Crystal & Space group & System & Method & Remark & Defect formation enthalpy ΔHf [eV] \\
\hline
ZrTi2N & Cmmm & neutral zirconium self-interstitial, 36-atom cell, from the pure elements & LDA & doubtful: it includes the strain energy of another functional's geometry & 4.43 \\
Cd4HgZnSe6 & P3m1 & neutral selenium self-interstitial, 48-atom cell, from the pure elements & AM05 & doubtful: it includes the strain energy of another functional's geometry & 1.38 \\
Ba3Ga2Si2 & Immm & neutral silicon vacancy defect, 35-atom cell, from the pure elements & PET-OMat-S (machine-learned potential) & - & 1.52 \\
Ti3Pd4 & R-3 & neutral palladium vacancy defect (14-fold site), 28-atom cell, Ti-rich & GGA-PBEsol & - & 0.76 \\